Calculated properties

We ran rev-vdW-DF2 on cyclo-C(CH3)CH2CH2CH2CH_ads at the Pt(111) surface and found that its shortest bond from adsorbate C to surface Pt is 2.12 Å and its longest C-C bond length within the adsorbate is 1.54 Å.